Calculated properties

Compound, Space group, Functional, Effective mass of electrons [m_0]
GeHfO6Zn2, "R3, rhombohedral", PBEsol, 0.30